Simulation summary

| Formula | Symmetry | Method | Result |
|---|---|---|---|
| copper iron iodide (Cu2FeI4) | No. 121 | r2SCAN+rVV10 | D_calc 5.39 g/cm^3; cohesive energy per atom 2.94 eV per atom |
| Mn2ZnAl intermetallic | No. 225 | r2SCAN meta-GGA | D_calc 5.96 g/cm^3; cohesive energy per atom 3.05 eV per atom; N(E_F) 0.501 per eV per atom |
| tantalum molybdenum osmium phosphide (TaMoOsP2) | No. 186 | DFT (PBE) | D_calc 11.68 g/cm^3; energy relative to competing phases 161 meV/atom; cohesive energy per atom 6.46 eV per atom; N(E_F) 0.33 per eV per atom |
| ReNiIr intermetallic | No. 40 | r2SCAN meta-GGA | D_calc 18.50 g/cm^3; cohesive energy per atom 6.60 eV per atom; N(E_F) 0.66 per eV per atom |
| potassium magnesium chromium fluoride (KMgCr2F9) | No. 156 | r2SCAN+U | D_calc 3.21 g/cm^3 |
| La4Au3Zn4Si3 | Amm2 | r2SCAN meta-GGA | D_calc 8.00 g/cm^3; energy relative to competing phases 19 meV/atom; cohesive energy per atom 4.00 eV per atom; N(E_F) 0.70 per eV per atom |
| Eu2C6HS | No. 160 | r2SCAN meta-GGA | D_calc 5.20 g/cm^3; energy relative to competing phases 25 meV/atom; cohesive energy per atom 6.15 eV per atom; N(E_F) 0.19 per eV per atom |
| lead iron rhenium oxide (Pb2FeReO6) | No. 123 | r2SCAN+U | D_calc 9.96 g/cm^3; N(E_F) 0.52 per eV per atom |
| Hf2Ni2Be15 intermetallic | No. 166 | r2SCAN meta-GGA | D_calc 5.61 g/cm^3; cohesive energy per atom 4.46 eV per atom; N(E_F) 0.28 per eV per atom |
| rubidium nickel oxide (Rb3NiO3) | No. 102 | r2SCAN meta-GGA | D_calc 3.69 g/cm^3; energy relative to competing phases 90 meV/atom; cohesive energy per atom 3.41 eV per atom |
| Sr2FeSiO6 | No. 225 | r2SCAN+U | D_calc 5.37 g/cm^3 |
| In2SiCl6 | No. 225 | r2SCAN+rVV10 | D_calc 3.57 g/cm^3; energy relative to competing phases 87 meV/atom; cohesive energy per atom 3.21 eV per atom |